Calculated properties

formula	space group	method	formation energy [eV per atom]
GeNiV	Pnma, #62	DFT-PBEsol	-0.39